Simulation summary

At the HSEsol level, As1 B4 P1 Sb2 [Pmm2, no. 25] shows a calculated energy band gap of 0.87 eV.
At the hybrid DFT (HSE06) level, Mn3 Sc2 Sn1 [C2/m, no. 12] shows a N(E) within ~0.4 eV of E$_F$ of 0.476 states/eV per atom, a spin polarization P close to the Fermi level of -37.15 % and a maximum spin magnetic moment on a single atom of 4.320 μB.
According to r²SCAN-L, Sc2SiSe [R-3m] has a N(E) within ~0.2 eV of E$_F$ of 0.190 states/eV per atom and a Fermi-surface average of v$_F$ of 5.169 10⁵ m/s.
At the HSE06+BSE level, CdTa2O6 [C2/m] shows a lowest direct exciton binding energy of 0.603 eV and an index of refraction n at a wavelength of 589 nm accounting for electron-hole attraction of 2.157.
According to DFT-PBEsol, Ga1 In1 O8 V2 [C2/m, no. 12] has a bulk modulus K of 92 GPa.
At the hybrid DFT (HSE06) level, Ga1 N3 Sc2 [I4/mmm, no. 139] (+2% biaxial strain in the (001) plane, other dimensions held) shows a calculated energy band gap of 1.56 eV.
At the PET-MAD-S 1.6 (machine-learned potential) level, Nb1 Pt1 [Amm2, no. 38] (-0.5% uniaxial strain along [001]) (remark: without LO-TO splitting) shows a top zone-centre optical mode of 216 cm-1.
According to SCAN, Cs1 Na2 Sb1 [Fm$\bar{3}$m, no. 225] has a reciprocal of the direction-averaged inverse hole effective mass of 0.277 m_0.
At the hybrid DFT (HSE06) level, Ag1 Al3 Zr4 [Pmmm, no. 47] shows a lowest zone-centre optic mode frequency (negative when imaginary) of 73.81 cm-1.
At the OFR2 level, O4 P1 Sb1 [Cmcm, no. 63] shows an electron effective mass of 0.68 m_0.
At the GFN1-xTB (tight binding) level, Ge6 Si1 Sn1 [P3m1, no. 156] (at 1.5 GPa) shows a lowest zone-centre optic mode frequency (negative when imaginary) of 28.87 cm-1.
At the WC level, Ga1 Ta1 V2 [P4/mmm, no. 123] shows a volume per atom of 14.7 Å^3/atom.